compound, symmetry, method, shear modulus [GPa], Young's modulus [GPa], Poisson ratio, density [g/cm³], hydrostatic bulk modulus [GPa], universal anisotropy index
CHfTi, Pmmn, r²SCAN, 95.0, 235, 0.24, 8.90, 143, 0.44
AgP2S6V, P2/c, r2SCAN+rVV10, 14.8, 38.3, 0.30, 3.35, 25.7, 3.2